crystal	symmetry	functional	result
Ag5Zn4Al	P4/mmm	DFT-r2SCAN	zz component of the Al electric-field-gradient tensor in its principal axis system -0.45 ×10²¹ V/m²; EFG asymmetry (Al) 0.00; Al NQCC (absolute value) 1.60 MHz; highest ν_NQR(Al) 0.481 MHz
TaNb5Sb2	P-4m2	DFT-r2SCAN	CIELAB lightness L* 80; a* -3; CIELAB b* (+ yellow, − blue) 0.00; chroma in the CIE L*a*b* colour space 3